First-principles data

transition-state theory on r2SCAN+rVV10 run on lone Sb adatom at a square-microfaceted A step on Re(0001) (remark: this method missed its lab check on barriers) finished: rate per path of hopping along the step's foot (25 °C) = 0.0020 s⁻¹, rate per path of hopping along the step's foot (100 °C) = 2.3 s⁻¹, rate per path of hopping along the step's foot (250 °C) = 7000 s⁻¹, rate per path of hopping along the step's foot (400 °C) = 610000 s⁻¹
transition-state theory on HSE06-D3(BJ)//r2SCAN+rVV10 run on low-cristobalite SiO2(101) carrying 4.9 NH2 per 100 Å², reaction N-H* + SiH(NMe2)3 → N-SiH(NMe2)2* + HNMe2 (first ligand exchange), periodic cell with a 1.63 nm² cross section (remark: r2SCAN+rVV10 missed its lab check on barriers; the surface is metastable, as it has a lower form) finished: log10 of the rate constant of crossing the barrier in s⁻¹ (from the adsorbed state, 100 °C) = -8.5, log10 of the rate constant of crossing the barrier in s⁻¹ (from the adsorbed state, 200 °C) = -4.2, log10 of the rate constant of crossing the barrier in s⁻¹ (from the adsorbed state, 300 °C) = -1.4, log10 of the rate constant of crossing the barrier in s⁻¹ (from the adsorbed state, 400 °C) = 0.5
HSE06 run on O vacancy near the interface of HfO2/SiO2 on Si(001) (model 2), 1.0 Å deep in a-SiO2 beyond interface no. 3 (second interface of SiO2 with HfO2), site bound to 2 Si (remark: one site in one model; not converged with the cell's size; this method missed its lab check) finished: effective correlation energy U (charge +1) = -0.96 eV
HSE06 on r2SCAN geometries run on germanium (Ge) (Fd-3m), ordered alloy with silicon at a site fraction x = 1/16 on the germanium sublattice, Ge15Si (R3m), uncharged cell, stretched in the [111] direction with all other strains free to relax (remark: on a coarse k-mesh that may miss the band edges) finished: band gap (from the highest filled to the lowest empty level, so zero if the guest adds carriers, at r2SCAN's highest stress) = 0.00 eV
HSE06 run on O interstitial near the m-ZrO2(001)/a-SiO2 interface, 2.4 Å into the monoclinic ZrO2 from interface 1, bonded to 1 O at charge +2, bonded to 1 Si + 1 Zr at charge -2, Fermi level at the VBM of monoclinic ZrO2, against O2 molecules (remark: one site in one model; includes a wider rearrangement of the stack; the defect moves or rebonds away from this site; not converged with the cell's size; its depth differs with its charge; not checked against measurements) finished: formation energy (charge +2) = -3.49 eV
optB88-vdW on rev-vdW-DF2 geometries run on bare Rh(111) surface, ordered monolayer of the thiol C10H5F17S (R-SH → RS* + ½ H2, R = 1H,1H,2H,2H-perfluorodecyl), 1-molecule cell, 2.3 molecules/nm² (remark: this kind of calculation missed its lab check; such changes were mostly too negative; noisy by about 0.05 eV) finished: change in work function on coating = -0.22 eV
r2SCAN run on glassy In2O3, O atom (bonded to 3 In at 2.06 to 2.25 Å), melt-quench model no. 7, without defects (remark: such values missed their lab check; a learned potential made the glass) finished: quadrupole coupling C_Q of ¹⁷O = 5.00 MHz, field-gradient asymmetry η = 0.58
PBEsol on r2SCAN+rVV10 geometries run on shorted parallel-plate capacitor made of (0001)-oriented WZ Zn0.67Mg0.33O and (111)-oriented, hafnium-terminated HfN electrodes, 8-cation-layer film, minority cations ordered in zigzag chains, rocksalt HfN electrodes strained to the film lattice, monodomain (remark: the same calculation in r2SCAN+rVV10 missed its lab check; an interface reacted; carriers spilled into the film in r2SCAN+rVV10, so barriers and fields reflect a pinned band edge, not the interface; includes any change in the interface's bonding) finished: change in the electron barrier on polarization switching (pointing away from the electrode minus toward it) = 0.71 eV
HSE06 (partly with r2SCAN force constants) + T-matrix run on baddeleyite-type hafnium dioxide, P interstitial, charge state +3 (remark: not checked against measurements; the defect's scattering is probably a little low; a charged defect's resonance can depend on the cell's size; the host's anharmonic force constants fit less well than usual) finished: lowest resonant phonon-scattering frequency (sharp or broad, from the scattering phase shifts) = 4.5 THz
RPBE//rev-vdW-DF2 run on MoBr on Si-terminated Mo3Si(110) with 8.9 O atoms per nm² preadsorbed, simulation cell of 1.35 nm² in the surface plane (remark: the same calculation in rev-vdW-DF2 missed its lab check on clean surfaces; the surface itself rearranges; the layer rearranges into a lower form than its reference) finished: formation energy (against Mo(s), HBr(g) and H2(g)) = -0.40 eV, change in adsorption energy from the clean surface (positive if weaker) = 0.36 eV
LAK on r2SCAN geometries run on amorphous In-Ga-Zn oxide (In:Ga:Zn = 1:1:2), H atom (of a hydroxyl; nearest O at 0.973 and 1.82 Å; its O has Zn at 2.04 Å (which has 5 O), Ga at 2.10 Å (5 O), Zn at 2.15 Å (5 O)) at interstitial H (charge -1; as a hydroxyl; nearest metals Zn at 2.5 Å, Ga at 2.5 Å, Zn at 2.6 Å, Ga at 2.7 Å and Zn at 2.8 Å) (remark: such values missed their lab check, which had only other elements; a learned potential made the glass; metals trap two of the electrons, and in HSE06 such forms are almost never as stable as charge +1; includes a lasting rearrangement of the glass) finished: quadrupole coupling C_Q of ²H = 0.261 MHz, field-gradient asymmetry η = 0.03
RPBE//rev-vdW-DF2 run on cleavage of CH3CH2I* into CH3CHI* and H* on the (0001) face of ruthenium predosed with 1.9 chd per square nanometre, 1.59 nm² cell, chd: 1,3-cyclohexadiene (remark: only an estimate, as no saddle converged; further bonds break past the saddle; the top lies below the separated reactants or products) finished: activation barrier from the adsorbed reactant = 0.77 eV
B3LYP-D4/C-PCM run on the first intermediate in the aqueous cleavage of the Si-N bond of Si(NH2)2(OH)-NHSiH3 (a cluster model of silicon nitride) by H3PO4, 1 further explicit water, etchant at 1 mol/L, associative path; at this point: adduct finished: Si-N distance (bond to the leaving group) = 1.715 Å
r2SCAN+rVV10//rev-vdW-DF2 run on the reaction Ni(CH2CHCH2)2* → Ni(CH2CHCH2)(CH2CCH2)* + H* on Ni-terminated δ-Ni2Si(100) (axes b < a < c) precovered with 4.8 I per nm², 1.05 nm² cell (remark: the same calculation in rev-vdW-DF2 missed its lab check on clean surfaces' barriers; the barrier may be too high, as the path starts above the reactants' lowest state; the layer rearranges into a higher form than its reference, and a lower one may exist; it binds differently on the clean surface) finished: energy of the transition state less that on the clean surface, both relative to the gas = 2.66 eV
r2SCAN run on baddeleyite (zirconium oxide), Ti-N pair (Ti_Zr–N_O), charge +4, at a 3-fold site of O, C1 symmetry, local vibrational mode: the highest of 2, mainly a stretch of O-N (remark: its lab check passed, but had no case like this) finished: isotope shift of the harmonic wavenumber (¹⁵N in place of ¹⁴N at the defect's N) = -23.1 cm-1, isotope shift of the harmonic wavenumber (¹⁸O in place of ¹⁶O at an O 1.34 Å from the defect's N) = -19.7 cm-1
DD-r2SCAN run on wurtzite GaN (P63mc), Fe on Ga's site next to interstitial N, net spin 4 μB at charge 0 and 3 μB at charge -1 (remark: such barriers missed their lab check, and real ones can be far lower) finished: classical capture barrier from the configuration-coordinate curves (electron capture at charge 0) = 0.04 eV, Marcus capture barrier (electron capture at charge 0) = 0.04 eV
PBEsol on r2SCAN+rVV10 geometries run on 8-formula-unit perovskite BaTiO3 cell containing 2 In in place of Ti and 1 vacant O site, lowest-energy config. found, stress = 0, SG P1, pseudocubic a ≤ b ≤ c (remark: this method missed its lab check) finished: optical permittivity along a = 5.33, optical permittivity along b = 5.33, optical permittivity along c = 5.17
r2SCAN+rVV10 run on clean Si(001)-2×1, strained by −3.0% in its plane, neutral In atom on Si's site, 2.22 nm² cell (remark: this method missed its lab check; includes a rearrangement of the surface; may include the trapping of the dopant's carrier) finished: segregation energy from the ninth atomic layer to the fourth atomic layer (under a dimer row) (negative if favourable) = -0.44 eV
DD-r2SCAN run on tungstenite (tungsten disulphide) (P6_3/mmc), Ti on the W site, total magnetic moment 0 μB for q = 0 and 1 μB for q = -1 (remark: such barriers missed their lab check, and real ones can be far lower) finished: Marcus capture barrier (hole capture at charge -1) = 1.51 eV
HSE06 + one-dimensional multiphonon theory run on wurtzite zinc(II) oxide, vacancy-Mg pair (V_O–Mg_Zn), total magnetic moment 1 μB for q = +1 and 0 μB for q = 0 (remark: one charge is never the lowest (negative U); the pair isn't bound at some charges; near or past the s-wave limit, so it only shows fast capture; such values missed their lab check badly, and real capture can be far faster) finished: direct multiphonon capture cross-section at 300 K (electron capture at charge +1) = 4.2e-12 cm², direct multiphonon capture cross-section at 150 K (electron capture at charge +1) = 1e-11 cm², direct multiphonon capture cross-section at 450 K (electron capture at charge +1) = 2.4e-12 cm², direct multiphonon capture coefficient at 300 K (electron capture at charge +1) = 0.00010 cm³/s, activation energy of the capture cross-section near 300 K (electron capture at charge +1) = -0.04 eV
RPBE//rev-vdW-DF2 run on the reaction MoH2Cp2* → MoHCp2* + H* on Mo(110) precovered with 4.6 H per nm², 1.75 nm² cell finished: energy of the transition state less that on the clean surface, both relative to the gas = 0.16 eV
HSE06 run on corundum (aluminium oxide), vanadium on the Al site, charge +1, spin 1/2, about C1 symmetry, nucleus: V with 6 O at 1.80 to 2.00 Å, part of the defect and with the most spin (remark: transition-metal guests' couplings missed their lab check; the orbital term is left out, and may be large) finished: principal ⁵¹V hyperfine value (smallest in size) = 6.14 MHz, principal ⁵¹V hyperfine value (middle in size) = -23.7 MHz, principal ⁵¹V hyperfine value (largest in size) = -344 MHz, core-polarization part of the isotropic ⁵¹V hyperfine coupling = -244 MHz
r2SCAN run on Ga-Zn-O in the amorphous phase (Ga:Zn at. ratio 5:1), Ga atom (bonded to 5 O; 3.22 Å from the defect) at an O vacancy (charge +2; the missing O was bonded to 3 Ga; nearest metals Ga at 1.7 Å, Ga at 2.4 Å, Ga at 2.7 Å, Ga at 2.9 Å and Ga at 3.2 Å) (remark: not checked against measurements; a learned potential made the glass; without the cell's charged background, about 0.2 eV higher per unit of positive charge; with the core hole its sign may differ) finished: initial-state Ga 1s binding-energy shift (relative to its element's mean in the defect-free film) = 0.25 eV, initial-state Ga 1s binding-energy shift (relative to the same atom without the defect) = 0.15 eV
r2SCAN with HSE06 band edges run on silicon carbodiimide nitride (Si2CN4) (Aea2), Mo interstitial (remark: a lower state may be missing; less sure for a partly filled d or f shell; an unsure finite-size correction; the host's gap may be too narrow) finished: transition level above valence band (+3/+2) = 0.82 eV, transition level below conduction band (+3/+2) = 4.95 eV, transition level above valence band (+2/+1) = 1.28 eV, transition level below conduction band (+2/+1) = 4.49 eV